Calculated properties

- ZrNiSb (space group Cmcm): vdW-DF-cx (remark: doubtful: it includes the strain energy of another functional's geometry) formation energy -0.45 eV per atom
- UIr6Ge6 (space group P6/mmm): SevenNet-l3i5 (machine-learned potential) (remark: not the ground state) formation energy -0.31 eV per atom
- La4GeZrO10 (space group Amm2): LDA (remark: doubtful: it includes the strain energy of another functional's geometry) formation energy -3.32 eV per atom
- TaPd4 (space group I4/m): r2SCAN formation energy -0.40 eV per atom
- Sc3TiN4 (space group P2/c): r2SCAN formation energy -2.16 eV per atom
- In2B3N3P2 (space group R3m): vdW-DF-C09 (remark: doubtful: it includes the strain energy of another functional's geometry) formation energy -0.11 eV per atom
- HgSbAs (space group R3m): RPA@r2SCAN (remark: doubtful: it includes the strain energy of another functional's geometry) formation energy 0.07 eV per atom
- Sc4PtCu2Ga (space group R-3m): LDA (remark: doubtful: it includes the strain energy of another functional's geometry) formation energy -0.64 eV per atom
- WCu3Ni4 (space group I4/mmm): r2SCAN (remark: doubtful: it includes the strain energy of another functional's geometry) formation energy 0.07 eV per atom
- CrCo4Rh2Pd (space group P-4m2): PBEsol (remark: doubtful) formation energy 0.05 eV per atom
- PbSiO3 (space group Pmmn): HSE06 (remark: doubtful: it includes the strain energy of another functional's geometry) formation energy -1.83 eV per atom; vs measured: PbSiO3 (alamosite, P2/c): formation enthalpy -1144.9 kJ/mol (298.15 K)
- Ca3Al2In4 (space group C2/m): SG4 (remark: doubtful: it includes the strain energy of another functional's geometry) formation energy -0.35 eV per atom
- Ti2BAs (space group Cmcm): r2SCAN+SOC formation energy -0.82 eV per atom
- MnFe2Pb3 (space group Cmmm): LDA formation energy 0.34 eV per atom
- ZnHg2S2Se (space group Cmc2_1): r2SCAN formation energy -0.44 eV per atom
- V3Pt (space group Pm-3m): HSE06 (remark: doubtful: it includes the strain energy of another functional's geometry) formation energy -0.28 eV per atom